Computed values

crystal	space group	case	method	result
ordered NiGe₀.₅Si₀.₅	-	film, in (100) orientation,, slab thickness of about 9 Å	DFT (PBE)	theoretical Eg 0.0 eV
Ti₂HfCN₂	Immm, No. 71	(010) surface plane, 8.9 Å thick	DFT (PBEsol)	work function 3.1 eV